Simulation summary

## WNb [Cmmm]
WC results
density of electronic states g(E) within roughly 0.2 eV on either side of the Fermi level: 0.601 states/eV per atom
average electron speed at the Fermi level: 7.667 10⁵ m/s

## (010)-oriented AgMo$_4$ surface [Fmmm], thickness t = 6.6 Å
LDA results
density of electronic states g(E) within roughly 0.2 eV on either side of the Fermi level: 0.936 states/eV per atom